Computed values

GW (G0W0 from HSE06) gives Zr$_3$SSe$_5$ (P3m1, #156) (at 2 GPa) a calculated E$_g$^dir of 1.767 eV.
DFT-HSE06 predicts that AlScY$_2$N$_4$ (R3m, #160) has a calculated E$_g$^dir of 2.250 eV.